DFT results

Formula  Symmetry  System  Functional  Result
HfZr2S6  P-3m1  -  r²SCAN  volume 19.5 Å³ per atom
AcLaTl2Te3Se  C2/m  Cm site ordering, fraction of unlike pairs = 42%  PET-OMat-S (machine-learned potential)  bulk modulus 25 GPa